When silicon replacing aluminum (SiAl) in ordered AlAs₀.₅P₀.₅ [P4̄m2, tetragonal] is calculated with HSE06, the (+/0) CTL above the VBM is 1.88 eV and the (+/0) CTL below the CBM is 0.04 eV.
When a sulfur vacancy (VS) in AgInS₂ [R3̄m, rhombohedral] is calculated with DD-RSH-CAM (remark: further charges may be stable), the (2+/+) CTL above the VBM is 1.12 eV, the (2+/+) CTL below the CBM is 0.04 eV, the (+/0) CTL above the VBM is 1.15 eV and the (+/0) CTL below the CBM is 0.01 eV.
When an antimony vacancy (VSb) in CdSbP [C2, monoclinic] is calculated with r2SCAN+rVV10 with HSE06 band edges, the (+/0) CTL above the VBM is 0.70 eV and the (+/0) CTL below the CBM is 0.01 eV.
When a magnesium vacancy (VMg) in Li₂Mg₂(SO₄)₃ [Pbcn, orthorhombic] is calculated with HSE06, the (−/2−) CTL above the VBM is 1.78 eV and the (−/2−) CTL below the CBM is 5.99 eV.